CSi6Sn [#8] / DFT-HSE06 (remark: doubtful: the cell and its end members may not have kept one structure) / energy of mixing from SnSi3 and CSi3 in the Cm structure: 178.3 meV/atom